{"formula": "diamond cubic Si", "sg": "Fd3̄m, #227", "case": "Cr at an interstitial site (Crᵢ), charge +1, spin 5/2, about Td symmetry, nucleus: Si with 4 Si at 2.36 Å, 6.09 Å from the atom with the most spin, mean of 24 alike", "xc": "r2SCAN on HSE06 geometries", "atomic spin population (Voronoi partitioning) [electrons]": 0.005}